Calculated properties

compound, symmetry, system, method, remark, work function φ [eV]
Al1 Au1 Sr2(11-20) slab, No. 160, 6.7 Å film, DFT (PBEsol), -, 3.1
In1 Sb1, -, "thin (110)-oriented layer, about 8 Å thick", SCAN+rVV10, -, 4.8
IrSbP, P21/c, "(001) surface, 11.5 Å film", HSE06 hybrid DFT, -, 4.8
ordered CoGa0.2Al0.8(110) slab, No. 123, 4.0 Å film, HSE06 hybrid DFT, doubtful, 4.4
Se8 Si1 Ta4(001) slab, No. 216, 15.5 Å film, DFT-LDA, -, 4.4
orthorhombic LaTiO3(100) slab, No. 62, 8.4 Å film, HSE06 hybrid DFT, -, 2.8
Ba1 Si1(010) slab, No. 62, 4.1 Å film, MVS, -, 1.9
Ag1 Ni1 O2(001) slab, No. 15, 7.4 Å film, DFT-LDA, -, 5.2